First-principles data

formula  system  functional  remark  result
reactant complex of the gas-phase protolysis Rh(C2H4)2Cp + HCOOH → Rh(C2H4)2(HCOO) + CpH  spin multiplicity 1  ωB97M-V//ωB97X-D3(BJ)  not checked against measurements  enthalpy at 298 K relative to the separated reactants -36.9 kJ/mol
loss of H⁺ and H2O from [Cu(C2H3N3)(H2O)2]⁺ to give [Cu(C2H3N3)(OH)] in water  ligand, in any protonation state: 1,2,4-triazole  r2SCAN-D4/SMD//B3LYP-D4 with 12 explicit outer waters  the same calculation in ωB97M-V/SMD missed its lab check; the method's mean absolute error on like measurements is 2.6 log units; a structure keeps a stray imaginary mode  pKa at 25 °C 5.3
Rh(CH2CHCH2)2* + H* -> Rh(CH2CHCH2)* + CH3CHCH2* on Rh (111)  -  rev-vdW-DF2  the saddle is only one stage's, and another may be higher; DFT didn't follow the whole path  Rh-C distance in the transition state (breaking bond) 2.15 Å; C-H distance in the transition state (forming bond) 1.63 Å; magnitude of the transition state's imaginary frequency (rigid slab) 794 cm-1; net Bader charge on the adsorbate in the transition state 0.05 e; zero-point correction to the forward barrier 0.04 eV
dissociative ionization of gaseous SiOClBr into SiOCl + Br⁺ + 2 e⁻ by electron impact  -  PBE0-D3(BJ)//ωB97X-D3(BJ)  not checked against measurements  thermochemical threshold energy at 0 K 15.32 eV